LAK ΔSCF on r2SCAN geometries predicts that an In atom (neighbours O at 2.09, 2.11, 2.19, 2.23 and 2.36 Å; nearest metal Ga at 2.90 Å; 2.26 Å from the defect) at an O vacancy (charge +2; the missing O was bonded to 1 In, 1 Ga and 2 Zn; nearest metals In at 2.3 Å, Zn at 2.4 Å, Zn at 2.5 Å, Ga at 2.8 Å and Zn at 3.4 Å) in InGaZnO₄ (amorphous, low density, 5.24 g/cm³) (remark: not checked against measurements; a learned potential made the glass; without the cell's charged background, about 0.2 eV higher per unit of positive charge) has a core-level In 3d binding-energy shift (relative to its element's mean in the defect-free film) of 0.86 eV.